rev-vdW-DF2 run on Al(CH3)3 adsorbed on the Al-terminated Al3Ti(110) surface pre-covered by 15.0 F nm⁻², 1.4 nm² cell (remark: this method missed its lab check on clean surfaces; the surface itself rearranges; the layer has a lower arrangement that the search missed; may include a further rebuilding of the surface) finished: E_ads (negative if bound) = -0.74 eV
RPBE//rev-vdW-DF2 run on CH2CCHCCH on the Al-terminated (100) surface of NiAl (remark: the same calculation in rev-vdW-DF2 missed its lab check on binding energies) finished: adsorption Gibbs free energy ΔG_ads(T, p) at T = 200 °C and p = 10 Pa, harmonic approximation = -1.82 eV, adsorption Gibbs free energy ΔG_ads(T, p) at T = 300 °C and p = 10 Pa, harmonic approximation = -1.49 eV, adsorption Gibbs free energy ΔG_ads(T, p) at T = 400 °C and p = 10 Pa, harmonic approximation = -1.17 eV
r2SCAN-D4/SMD//B3LYP-D4 with no outer waters run on aqueous conversion of [Sc(C6H5O2)(H2O)6]²⁺ (pentagonal bipyramidal, singlet, ligand bound by 1 phenolic O, protonated at phenolic O) to [Sc(C6H5O2)(H2O)5]²⁺ (octahedral, singlet, ligand bound by 1 phenolic O, protonated at phenolic O), balanced by liquid water; ligand, in any protonation state: catecholate (remark: not checked against measurements) finished: Gibbs energy change under standard-state conditions at 25 °C = -5.0 kJ mol⁻¹
HSE06 hybrid DFT run on hafnon (HfSiO4), Cu_{Hf} defect, charge -1, spin 1, about C2v symmetry, nucleus: O with 1 Si at 1.63 Å and 2 Hf at 2.13 to 2.29 Å, 4.44 Å from the atom with the most spin, mean of 2 alike finished: smallest-magnitude principal value of the ¹⁷O hyperfine tensor = -0.51 MHz, ¹⁷O A-tensor eigenvalue of intermediate magnitude = -0.55 MHz, largest-magnitude principal value of the ¹⁷O hyperfine tensor = -4.13 MHz, core correction A_1c to the ¹⁷O Fermi-contact hyperfine coupling = 0.90 MHz
r2SCAN+rVV10 run on amorphous SiC:H dielectric whose H atomic fraction is 42% (represented by Si40C44H60), reaction Si-CH3 + CH3OH → Si-OCH3 + CH4 of one molecule with one Si-CH3 bond, at one 1.89 Å bond picked for a low product, with the attacked Si bonded to 4 C, and the leaving C to 3 H and 1 Si at angles of 104°, 109° and 122° to the bond, with the molecule beside it, before it reacts (remark: the glass is a bond-switching model) finished: r(Si_attacked–C_leaving) = 1.89 Å, interatomic distance from the attacked Si center to the O of the reacting molecule = 5.97 Å, O(molecule)–H(transferred) distance = 0.97 Å, distance d(C–H) between the leaving and transferred atoms = 5.28 Å
ωB97X-D3(BJ) run on oxidative addition reaction CuI + CH3CH2I → Cu(C2H5)I2 in the gas phase (remark: a species has a lower, rearranged form; the path may end in a higher isomer of the product; a species is a high-lying triplet, not what would really form) finished: q_Hirshfeld(Cu) in the product = 0.32 e
HSE06 hybrid DFT run on monoclinic ZrO2, N_{O} defect, on the O site with 3 Zr neighbours at a mean 2.09 Å, net spin 0 μB at charge +1 and 1 μB at charge 0 (remark: one charge is never the lowest (negative U); a lower electronic state was found; one vibration describes it poorly; from an extrapolated curve; such values missed their lab check) finished: Huang–Rhys factor for lattice relaxation after the charge-state change +1 → 0, evaluated in charge state 0 = 92
r2SCAN with a full core hole run on a-In–Ga–Zn–O with cation ratio In:Ga:Zn = 1:3:6, O atom (neighbours Ga at 1.84 Å (which has 4 O), Zn at 1.96 Å (4 O), In at 2.16 Å (5 O)), defect-free, quenched sample 7, 1 eV broadening, energy scale calibrated to ZnO's measured peak (remark: not checked against measurements; a learned potential made the glass) finished: maximum cross-section σ_max of the 1st of 2 O K-edge absorption peaks = 1.11 Mb, maximum cross-section σ_max of O K-edge absorption peak 2 of 2 = 0.97 Mb
rev-vdW-DF2 run on a single Sn adatom on Si(111), with one Cl on each top Si atom (remark: the same calculation in r2SCAN+rVV10 missed its lab check on barriers; the adatom is metastable, as it's lower once it enters or rearranges the surface) finished: hopping diffusion barrier E_hop along the lowest-barrier direction = 0.520 eV
r2SCAN+rVV10 run on (0001)-oriented β-Si3N4 with 6.0 NH2 and 6.0 NH surface species per nm², band of the symmetric N-H stretch of NH2 bonded to Si (one mode per cell) at the reacting site after the step N-H* + HfBr4 → N-HfBr3* + HBr, 1.5 nm² cell (remark: the product may have lower forms) finished: average length of the stretching bonds = 1.012 Å, longitudinal Cartesian force constant between the bonded atoms = 41.6 eV/Å²
r2SCAN meta-GGA run on Pt substituted at the Ta position in non-crystalline Ta50C25N25, mean over sites (remark: not checked against measurements; a learned potential made the glass; some hops differ from the host atom's; sites were chosen for an easy hop of the host's atom) finished: binding energy of the solute–V_Ta pair at neighbouring sites (positive = bound) = -0.43 eV
r2SCAN+rVV10 run on Ba/Nb co-substituted ZrO2 (monoclinic, P21/c) with cation fractions of 6.25% and 12.5%, respectively, stress-free, one quasi-random Zr26Nb4Ba2O64 cell finished: ε_r^S (static, mean) = 24.0, smallest principal component of the clamped static dielectric tensor = 18.4, middle eigenvalue of the static dielectric tensor at fixed strain = 26.0, largest principal low-frequency dielectric constant, clamped (fixed strain) = 27.7
rev-vdW-DF2 + harmonic transition-state theory run on O penetration into Pt(111), the most weakly bound atom of an adsorbed layer of 10.6 O atoms/nm² (5 per cell), with the others left on the surface, from its most stable site on the surface to that up to 2.15 Å deep (remark: not checked against measurements; the layer reconstructs the surface, and other reconstructions may be lower) finished: log₁₀(k/s⁻¹) at 200 °C = -5.8, log₁₀(k/s⁻¹) at 300 °C = -2.5, log₁₀(k/s⁻¹) at 400 °C = -0.2
DD-r2SCAN run on α-quartz SiO2 [P3_221], Tc_{Si} defect, net spin 1 μB at charge +2 and 2 μB at charge +1 (remark: such values missed their lab check) finished: vertical emission energy for radiative capture of an electron by the defect in charge state +2 = 7.55 eV, vertical photoionisation energy for electron release from charge state +1 = 10.12 eV, vertical emission energy for radiative hole capture at charge state +1 = 0.46 eV, vertical valence-band-to-defect transition energy, initial charge +2 = 3.03 eV
detailed balance with unit sticking on optB88-vdW//rev-vdW-DF2 run on HN(CH3)2 adsorbed on Sc/Si-terminated ScSi(010) (axes c < a < b) (remark: the same calculation in rev-vdW-DF2 missed its lab check on binding energies) finished: log10 of the desorption rate constant in s⁻¹ at 200 °C = 3.9, log10 of the desorption rate constant in s⁻¹ at 300 °C = 6.0, log10 of the desorption rate constant in s⁻¹ at 400 °C = 7.5
rev-vdW-DF2 run on cyclo[CCCH2CHCCCHCH]_ad → CCH2CHCCCHCHC_ad on the (100) surface of Ir (remark: not checked against measurements) finished: energy of reaction with all species adsorbed separately = -0.76 eV